Calculated properties

[DFT-LDA] Sn2GeSeTe2(11-20) in P3m1, slab thickness = 4.3 Å (remark: doubtful: it includes the strain energy of another functional's geometry): surface formation energy = 0.33 J/m2
[DFT-LDA] rhombohedral bismuth(0001), slab thickness = 11.6 Å: density of states within about 0.2 eV of the Fermi energy = 0.131 states/eV per atom